Within r²SCAN+rVV10, a surface Hf atom (bonded to 4 O and 2 F, and to F of the adsorbate; 1.0 Å below the adsorbate-free surface's top heavy atom) beside reacted ClF3 (split into ClF2 (on O) and F (on Hf)) on F-terminated monoclinic HfO2(001) (7.6 bridging F/nm²) (θ = 0.95 nm⁻²) (remark: one of several forms of this termination; the surface is metastable, as it has a lower form; other products may be lower) is found to have a shortest Hf–O bond length of 2.03 Å, a maximum bond distance r_max(Hf–O) of 2.32 Å, a shortest Hf–F bond length of 2.09 Å, a maximum bond distance r_max(Hf–F) of 2.11 Å and a Hf–F bond length to the adsorbate of 1.97 Å.